Simulation summary

We ran PBEsol on the band of the O-H stretch of OH bonded to Ga (one mode per cell) at the reacting site after the step H2O(g) → OH* + H* (at an adatom and the nearest rest atom (bare Ga and bare Ga)) on clean GaN(0001)-2×2 with Ga adatoms (1.0 nm² per periodic cell) (remark: not checked against measurements; the product may have lower forms; rough, from few k-points) and found that its infrared intensity (per cell, summed over both in-plane directions) is 130 km/mol.
When free-standing 2H-WSe2 monolayer with an adsorbed Ru atom is calculated with rev-vdW-DF2 (remark: the same atoms are lower as another defect; not checked against measurements), the formation energy when neutral (from hcp Ru) is 4.63 eV.
We ran a mean-field microkinetic model on r²SCAN+rVV10//rev-vdW-DF2 (worse than guessing on published processes) on thermal ALD cycle Ru(EtCp)2/purge/H2O/purge for Ru growth on Ru(10-15) (doses: 10 Pa for 2 s then 100 Pa for 10 s, with 5 s purges) (remark: this model missed its lab check; every site acts as a step edge in the model; the precursor already loosens a ligand as it lands; the model has no sink for the precursor's carbon, so any that stays limits growth; self-limited growth) and found that its net Ru growth per cycle (300 °C) is 1.4 atoms/nm² and its net Ru growth per cycle (400 °C) is 1.7 atoms/nm².
We ran r²SCAN ΔSCF on r²SCAN+rVV10 geometries on a Si atom (in C4H13N2Si; bonded to H and 2 N, and to N of the surface) of reacted SiH(NMe2)3 (split into C4H13N2Si (on Al and N) and C2H6N (on Al)) on pristine AlN (10-10) facet (at a coverage of 1.08/nm²) (remark: not checked against measurements; other products may be lower) and found that its core-level Si 2p3/2 binding-energy shift (relative to Si bonded to H and 3 N in gaseous SiH(NMe2)3) is 0.21 eV, its initial-state part of the Si 2p3/2 shift (relative to Si bonded to H and 3 N in gaseous SiH(NMe2)3) is 1.53 eV and its final-state (screening) part of the Si 2p3/2 shift (relative to Si bonded to H and 3 N in gaseous SiH(NMe2)3) is -1.32 eV.
When the reaction SiH4(g) + Cl* → H* + SiH3Cl(g) (exchange with a surface group; the two bonds swap partners) at a surface Si atom on Cl-passivated Si(001)-(2×1) with one P atom immediately below the reaction site (in-plane supercell area 2.36 nm²) is calculated with rev-vdW-DF2//r²SCAN+rVV10 (remark: not checked against measurements), the activation barrier (from the adsorbed state) is 1.45 eV, the transition-state energy (relative to the separated reactants) is 1.32 eV and the reverse barrier (from the adsorbed products) is 1.09 eV.
We ran LC-ωPBE-D3(BJ)/SMD//B3LYP-D4 with no outer waters on the aqueous conversion of [RuF4(H2O)2]⁻ (octahedral, doublet) to [RuF4]⁻ (square planar, quartet) (balanced by liquid water) (remark: not checked against measurements) and found that its standard Gibbs energy change at 25 °C is 12.9 kJ/mol.
We ran ωB97M-V/SMD//B3LYP-D4 with no outer waters on the SiF3(OH)3²⁻ ion in water solution (octahedral, S = 0) and found that its intrinsic atomic orbital charge on Si is 1.91 e, its mean intrinsic atomic orbital charge per F ligand is -0.68 e, its mean intrinsic atomic orbital charge per hydroxide ligand is -0.62 e and its intrinsic atomic orbital charge on the most positive H is 0.373 e.
We ran r²SCAN+rVV10//rev-vdW-DF2 on an adlayer of SiH on Si-terminated NiSi2(111) (1.15 nm² cell) (remark: not checked against measurements; lies above a mixture of thinner and denser layers in rev-vdW-DF2) and found that its mean formation energy per adsorbate (3.5 per nm², against SiH4(g) and H2(g)) is -0.50 eV.